According to r²SCAN, MoNb₂SnS₈ (space group P3m1) has a density of states within about 0.4 eV of the Fermi energy of 0.243 states/eV per atom, a spin polarization near the Fermi level of -39.45 % and a maximum site-projected spin moment of 0.483 μ_B.

According to r²SCAN, Ag substituting for Pt (Ag(Pt)) in Ga₂ZnPt₂ (space group P3̄m1) (with 5.56% silver) has a density of states within about 0.4 eV of the Fermi energy of 0.296 states/eV per atom.

According to PBEsol, La₂AsSb (space group R3̄m) has a density of states within about 0.4 eV of the Fermi energy of 0.213 states/eV per atom.

According to HSE06, PbLa₅SiO₁₂ (space group C2) has a density of states within about 0.4 eV of the Fermi energy of 0.352 states/eV per atom.

At the HSE06 level, Ir substituting for Rh (Ir(Rh)) in Al₂RhRu (space group Fm3̄m) (1 of 8 replaced) (remark: doubtful) shows a density of states within about 0.4 eV of the Fermi energy of 0.240 states/eV per atom.

According to TM, LaPd4Ga (space group Cmmm) has a density of states within about 0.4 eV of the Fermi energy of 0.364 states/eV per atom.

At the r2SCAN+rVV10 level, a neutral vacancy on the C sublattice (v(C)) (next to 3 Ta and 3 Ti) in TaTiVC₃ (space group P3m1) (24 atoms/cell) shows a density of states within about 0.4 eV of the Fermi energy of 0.383 states/eV per atom.

At the r²SCAN level, Ca2Zn4Ga3Al (space group C222) shows a density of states within about 0.4 eV of the Fermi energy of 0.312 states/eV per atom.

At the rVV10 level, gamma-molybdenum monocarbide shows a density of states within about 0.4 eV of the Fermi energy of 0.232 states/eV per atom.

At the PBEsol level, a neutral Pd-on-Bi antisite defect (Pd(Bi)) (site 2 of 3) in Bi₄Pd₃CaBa₂ (space group P4̄m2) (30 atoms/cell) shows a density of states within about 0.4 eV of the Fermi energy of 0.509 states/eV per atom.

According to r²SCAN, Cl substituting for Te (Cl(Te)) in RuZr₆Te₂ (space group P31m) (1 of 6 replaced) has a density of states within about 0.4 eV of the Fermi energy of 0.754 states/eV per atom.

At the PBEsol level, Pb substituting for Al (Pb(Al)) (site 2 of 3) in Al₅TaTi₄ (space group P4/mmm) (1 of 20 replaced) shows a density of states within about 0.4 eV of the Fermi energy of 0.792 states/eV per atom.

According to PBEsol, a neutral Au-on-Nb antisite defect (Au(Nb)) in AuNbTi (space group P4/nmm) (24 atoms/cell) has a density of states within about 0.4 eV of the Fermi energy of 0.788 states/eV per atom.

According to HISS, Al₂PdPt₈ (space group C2/m) has a density of states within about 0.4 eV of the Fermi energy of 0.467 states/eV per atom.

According to r²SCAN, a neutral vacancy on the Cu sublattice (V(Cu)) in CuNiY₂C (space group P4/mmm) (30 atoms/cell) has a density of states within about 0.4 eV of the Fermi energy of 0.589 states/eV per atom.

At the LDA level, a neutral N interstitial defect (Nᵢ) in Rh₃W (space group C2/m) (32 atoms/cell) shows a density of states within about 0.4 eV of the Fermi energy of 0.779 states/eV per atom.